Simulation summary

formula & symmetry & method & result \\
\hline
Pt$_{6}$Ni$_{2}$Mn & C2/m & DFT-r2SCAN & Mn 3d PDOS at E$_{F}$ (states/eV/Mn atom) 0.28; Ni 3d PDOS at E$_{F}$ (states/eV/Ni atom) 0.84; Pt 5d PDOS at E$_{F}$ (states/eV/Pt atom) 0.57 \\
HgC$_{4}$N$_{2}$H$_{4}$Br$_{2}$ & C2/m & r²SCAN+rVV10 & stiffness coefficient c$_{11}$ 29.5 GPa; stiffness coefficient c$_{12}$ 7.0 GPa; stiffness coefficient c$_{13}$ 14.4 GPa; stiffness coefficient c$_{22}$ 49.4 GPa; stiffness coefficient c$_{23}$ 9.1 GPa; stiffness coefficient c$_{33}$ 32.1 GPa \\
AuCa$_{6}$Sr$_{2}$ & Fm$\bar{3}$m & DFT-r2SCAN & interband part of Im ε(ω) at a photon energy of 0.5 eV 50; interband part of Im ε(ω) at a photon energy of 0.75 eV 29; interband part of Im ε(ω) at a photon energy of 1 eV 24; interband part of Im ε(ω) at a photon energy of 1.25 eV 15; interband part of Im ε(ω) at a photon energy of 1.5 eV 12; interband part of Im ε(ω) at a photon energy of 2 eV 5.7 \\
Li4Y5Tl4 & I4/m & DFT-r2SCAN & magnetic moment 0.10 μB/atom \\